evGW0 predicts that GaKSe2 in I4/mcm, No. 140 has a computed electronic band gap of 3.98 eV.
RPA, on RPBE's structures predicts that the (1 0 0) Ni3CoGe4 surface in Pmn2_1, No. 31 (sites: 2) has a ΔE_ads of CO at the RPA level of -1.26 eV.
r2SCAN+rVV10, averaged at 300 K predicts that α-quartz-type GaAsO4 in P3121 has a direction-averaged hole mass of 12.65 m₀.
DFT (r2SCAN) gives Pd9TaTi6 in P4mm, No. 99 a crystal density of 9.48 g/cm³, an E_compound − E_competing phases of 18 meV atom⁻¹, a crystal binding energy relative to isolated atoms of 5.12 eV/atom and a DOS(E_F) of 0.74 per eV per atom.